Mo-Rh-Ir compound Mo<sub>2</sub>RhIr [Pmm2, #25], 193Ir Mössbauer spectrum
functional: r2SCAN
Ir quadrupole splitting: -0.59 mm/s
electric field gradient (EFG) V<sub>zz</sub> at iridium nuclei: -3.56 ×10²¹ V/m²
Ir quadrupolar asymmetry parameter η<sub>Q</sub>: 0.66

Ca-Ir-Al compound CaIr<sub>2</sub>Al<sub>9</sub> [P6/mmm, #191], 193Ir Mössbauer spectrum
functional: r2SCAN
Ir quadrupole splitting: -0.67 mm/s
electric field gradient (EFG) V<sub>zz</sub> at iridium nuclei: -4.33 ×10²¹ V/m²
Ir quadrupolar asymmetry parameter η<sub>Q</sub>: 0.00

Y-Ni-Ir-Ga compound Y<sub>2</sub>NiIrGa<sub>4</sub> [Amm2, #38], 193Ir Mössbauer spectrum
functional: r2SCAN
Ir quadrupole splitting: 1.18 mm/s
electric field gradient (EFG) V<sub>zz</sub> at iridium nuclei: 7.63 ×10²¹ V/m²
Ir quadrupolar asymmetry parameter η<sub>Q</sub>: 0.11

Mg-Pd-Au compound MgPd<sub>4</sub>Au [Cmmm, #65], 197Au Mössbauer spectrum
functional: r2SCAN
Au quadrupole splitting: -1.39 mm/s
electric field gradient (EFG) V<sub>zz</sub> at gold nuclei: -13.0 ×10²¹ V/m²
Au quadrupolar asymmetry parameter η<sub>Q</sub>: 0.20

Ca-Pd-Au compound Ca<sub>8</sub>Pd<sub>5</sub>Au [I-4, #82], 197Au Mössbauer spectrum
functional: r2SCAN
Au quadrupole splitting: -0.96 mm/s
electric field gradient (EFG) V<sub>zz</sub> at gold nuclei: -9.07 ×10²¹ V/m²
Au quadrupolar asymmetry parameter η<sub>Q</sub>: 0.00

Cu-Au-Sn compound Cu<sub>2</sub>Au<sub>2</sub>Sn [P4/mbm, #127], 197Au Mössbauer spectrum
functional: r2SCAN
Au quadrupole splitting: 1.19 mm/s
electric field gradient (EFG) V<sub>zz</sub> at gold nuclei: 10.2 ×10²¹ V/m²
Au quadrupolar asymmetry parameter η<sub>Q</sub>: 0.81

Ag-Au-Sn compound Ag<sub>2</sub>Au<sub>2</sub>Sn [P4/mbm, #127], 197Au Mössbauer spectrum
functional: r2SCAN
Au quadrupole splitting: -0.91 mm/s
electric field gradient (EFG) V<sub>zz</sub> at gold nuclei: -7.75 ×10²¹ V/m²
Au quadrupolar asymmetry parameter η<sub>Q</sub>: 0.82

Ag1 Au2 Ga2 Mg1 Y3 [Amm2, #38], 197Au Mössbauer spectrum
functional: r2SCAN
Au quadrupole splitting: 2.41 mm/s
electric field gradient (EFG) V<sub>zz</sub> at gold nuclei: 22.3 ×10²¹ V/m²
Au quadrupolar asymmetry parameter η<sub>Q</sub>: 0.35

ZrTaIr2 [Pmma], 193Ir Mössbauer spectrum
functional: r2SCAN
Ir quadrupole splitting: 2.33 mm/s
electric field gradient (EFG) V<sub>zz</sub> at iridium nuclei: 14.3 ×10²¹ V/m²
Ir quadrupolar asymmetry parameter η<sub>Q</sub>: 0.58

La2IrPd3As4 [P-4m2], 193Ir Mössbauer spectrum
functional: r2SCAN
Ir quadrupole splitting: -2.11 mm/s
electric field gradient (EFG) V<sub>zz</sub> at iridium nuclei: -13.7 ×10²¹ V/m²
Ir quadrupolar asymmetry parameter η<sub>Q</sub>: 0.00

lanthanum rhodium gold antimonide (La<sub>2</sub>Rh<sub>3</sub>AuSb<sub>4</sub>) [P-4m2, #115], 197Au Mössbauer spectrum
functional: r2SCAN
Au quadrupole splitting: -0.81 mm/s
electric field gradient (EFG) V<sub>zz</sub> at gold nuclei: -7.64 ×10²¹ V/m²
Au quadrupolar asymmetry parameter η<sub>Q</sub>: 0.00

nickel iridium germanide (NiIrGe<sub>2</sub>) [Pmc2<sub>1</sub>, #26], 193Ir Mössbauer spectrum
functional: r2SCAN
Ir quadrupole splitting: 2.31 mm/s
electric field gradient (EFG) V<sub>zz</sub> at iridium nuclei: 13.5 ×10²¹ V/m²
Ir quadrupolar asymmetry parameter η<sub>Q</sub>: 0.82